Calculated properties

Crystal & System & Theory & Remark & Result \\
\hline
thermal ALD of CoSi2 on Co/Si-terminated CoSi2(110) using sequential pulses of CpCo(CO)2, SiHCl3 and H2 & doses: 10 Pa for 2 s then 100 Pa for 10 s then 100 Pa for 10 s, with 5 s purges & a mean-field microkinetic model on optB88-vdW//rev-vdW-DF2 (worse than guessing on published processes) & this model missed its lab check; the precursor already loosens a ligand as it lands; the model has no sink for the precursor's carbon, so any that stays limits growth; self-limited growth, off the film's composition, with solid C favoured; not yet steady & net Co growth per cycle (300 °C) 1.7 atoms/nm²; net Si growth per cycle (300 °C) 0.022 atoms/nm² \\
thermal atomic layer deposition of Co on Co(0001) from Co(CH2CHCH2)(CO)3 and HCHO, with Co(CH2CHCH2)(CO)3 dosed first & doses: 10 Pa for 2 s then 100 Pa for 10 s, with 5 s purges & a mean-field microkinetic model on RPBE//rev-vdW-DF2 (worse than guessing on published processes) & this model missed its lab check; the model has no sink for the precursor's carbon, so any that stays limits growth; saturation is unsure, as dense layers rebuild the surface; self-limited growth, with solid C favoured & net Co growth per cycle (300 °C) 0.35 atoms/nm² \\